DFT results

Q: What does DFT-r2SCAN give for O$_{7}$P$_{2}$Ta (Pa$\bar{3}$)?
A: The calculated least direct gap is 0.43 eV and the calculated band gap with spin-orbit coupling is 0.34 eV.

Q: What does DFT-HSE06 give for C$_{9}$H$_{7}$I$_{2}$Mo (P$\bar{1}$)?
A: The calculated least direct gap is 2.19 eV, the calculated band gap with spin-orbit coupling is 2.01 eV and the calculated least direct gap with spin-orbit coupling is 2.16 eV.

Task: estimate the DFT-HSE06 result for TlVO2(SO4)·3H2O (P21).
Answer: calculated least direct gap 4.10 eV, calculated band gap with spin-orbit coupling 4.07 eV and calculated least direct gap with spin-orbit coupling 4.10 eV

Q: What does DFT-HSE06 give for Li$_{7}$O$_{6}$Ta (R3)?
A: The calculated least direct gap is 6.36 eV, the calculated band gap with spin-orbit coupling is 6.09 eV and the calculated least direct gap with spin-orbit coupling is 6.30 eV.

Q: What does GW (G0W0@r2SCAN) give for Na2MgGeO4 (Pc)?
A: The calculated least direct gap is 6.73 eV, the quasiparticle weight at valence top is 0.78, the quasiparticle weight at conduction bottom is 0.86, the calculated band gap with spin-orbit coupling is 6.61 eV and the calculated least direct gap with spin-orbit coupling is 6.73 eV.

Task: estimate the DFT-HSE06 result for FeTiO3 (Cmcm).
Answer: calculated least direct gap 2.51 eV

Q: What does DFT-HSE06 give for C$_{16}$H$_{28}$Cl$_{6}$MnN$_{4}$ (P$\bar{1}$)?
A: The calculated least direct gap is 4.32 eV.

Task: estimate the DFT-r2SCAN result for AuBiF$_{6}$ (P4$_{1}$2$_{1}$2).
Answer: calculated least direct gap 1.89 eV and calculated band gap with spin-orbit coupling 1.89 eV

Task: estimate the DFT-HSE06 result for Cl$_{6}$RuTl$_{2}$ (I4/mmm).
Answer: calculated least direct gap 1.55 eV

Task: estimate the DFT-HSE06 result for CaLa$_{2}$Se$_{4}$ (I$\bar{4}$2d).
Answer: calculated least direct gap 2.60 eV, calculated band gap with spin-orbit coupling 2.43 eV and calculated least direct gap with spin-orbit coupling 2.43 eV

Q: What does DFT-HSE06 give for CsK2B4PO10 (P-1)?
A: The calculated least direct gap is 6.70 eV and the calculated band gap with spin-orbit coupling is 6.68 eV.

Task: estimate the DFT-HSE06 result for AtHLi (C2/m).
Answer: calculated least direct gap 4.97 eV, calculated band gap with spin-orbit coupling 3.99 eV and calculated least direct gap with spin-orbit coupling 4.02 eV